Computed values

NbAs (P-6m2); PBEsol; density: 8.134 g/cm³; mean distance to the nearest neighbour: 2.608 Å; lattice constant a: 3.382 Å; lattice constant c: 3.459 Å; mean distance from the As site to its 6 nearest neighbours: 2.608 Å; vs experiment: NbAs (tetragonal, I41md): density 7.93 g/cm³
Cd2MgZn3S2Se4 (P1); PBEsol; volume: 24 Å³/atom
V4AuSnC2 (P-6m2); PBEsol; lowest optical phonon at the zone centre (negative if imaginary): 68.95 cm⁻¹; resistivity from phonons at 300 K (in the basal plane): 30.58 μΩ cm; resistivity from phonons at 300 K (along c): 126.2 μΩ cm; electron-phonon coupling constant λ: 0.523; electrons' mean free path at 300 K: 3.780 nm
fcc Pt; r2SCAN; phonon-limited resistivity at 300 K: 10 μΩ cm; vs experiment: resistivity 10 μΩ cm (293 K, wire)
Hf2NbSe2Te4 (P3m1), +1% uniaxial strain along [11-20]; HSE06+D3(BJ); density of states within about 0.2 eV of the Fermi level: 0.331 states/eV per atom; energy relative to the unstrained cell: 0.654 meV/atom; uniaxial stress, positive in tension: 0.864 GPa
Ni4InGe3 (Im-3m); PBEsol; volume: 13 Å³/atom
Ca4ClF7 (Pm); LDA (remark: doubtful: it includes the strain energy of another functional's geometry); formation energy: -3.9 eV/atom
NbZrCN (R3m); r2SCAN (remark: without LO-TO splitting); highest zone-center phonon frequency: 620 cm-1
RbMgCl3 (Pm-3m), +0.5% biaxial strain in the (110) plane; WC (remark: without LO-TO splitting); highest zone-center phonon frequency: 293 cm-1
MgZnPbSnS4 (P2/m); r2SCAN; lattice constant a: 6.724 Å; lattice constant b: 3.870 Å; lattice constant c: 6.888 Å; density: 5.331 g/cm³; mean distance to the nearest neighbour: 2.688 Å; β of the conventional cell: 109.1 °
MgSe (R3m), +1% uniaxial strain along [1-100]; HSE06; calculated smallest direct gap: 3.596 eV; vs experiment: unstrained MgSe (zinc blende, F-43m): band gap 4.05 eV (300 K)
NbTe2Br2 (P-1); r2SCAN+D3(BJ); lowest optical phonon at the zone centre (negative if imaginary): 57.12 cm⁻¹
Cd2Hg2SSeTe2 (Cmm2); TASK; mean electron effective mass: 0.08 m_e
CdPb2I6 (C2/m); mBJ; hole mass (harmonic mean over directions): 0.904 m_e
Mg2Zn2S3Se (Pm); r2SCAN; calculated band gap: 2.9 eV
ZrTaNb (I4mm); HSE06; bulk modulus: 136 GPa
YSBr (Pmmn); HSE06; calculated band gap: 3.9 eV
ZrHf2B6 (P6/mmm); PBEsol (remark: without LO-TO splitting); highest zone-center phonon frequency: 814 cm-1
VRuGa (I4mm); TM (remark: doubtful: the cell isn't fully relaxed); volume: 13 Å³/atom
Sr2GaO4 (I4/mmm), on the lattice of Sr2AlO4; AM05 (remark: doubtful: the average over energy may be far from the value at the Fermi level itself, and can even change the other way); density of states within about 0.2 eV of the Fermi level: 1.347 states/eV per atom
AgNi2VS4 (P-42m), +2.4% uniaxial strain along [110]; LDA; density of states within about 0.2 eV of the Fermi level: 0.790 states/eV per atom; spin polarisation near the Fermi level: -47.42 %; largest spin moment on one atom: 0.526 μB
η-Ti3N2, at 5 GPa; PBEsol; lowest optical phonon at the zone centre (negative if imaginary): 139.9 cm⁻¹
Ba2OsBiO6 (R-3); vdW-DF2 (remark: not the ground state); volume: 17 Å³/atom
AgGaSiSe4 (I-4); PBEsol; volume: 25 Å³/atom
NbTi5C6 (P-3m1); PBEsol; lowest optical phonon at the zone centre (negative if imaginary): 111.2 cm⁻¹
Pb6CdSTe6 (R3m), -0.75% biaxial strain in the (0001) plane; PBEsol; volume: 31 Å³/atom
HfCo2In (Immm); r2SCAN; volume: 15 Å³/atom
BaSrZn2In2 (P-3m1); HSE06 (remark: without LO-TO splitting); highest zone-center phonon frequency: 147 cm-1
Cs2NaP (P6_3/mmc); PBEsol; elastic Debye temperature: 126.6 K
CuSiO3 (Pmma); rVV10 (remark: not the ground state); formation energy: -1.9 eV/atom
V2WRh (P4/mmm); PBEsol; lowest optical phonon at the zone centre (negative if imaginary): 134.3 cm⁻¹; resistivity from phonons at 300 K (in the basal plane): 52.04 μΩ cm; resistivity from phonons at 300 K (along c): 68.56 μΩ cm; electron-phonon coupling constant λ: 1.027; electrons' mean free path at 300 K: 2.071 nm
BaSe2S (P-42_1m), -2% uniaxial strain along [100]; HSE06; calculated band gap: 1.8 eV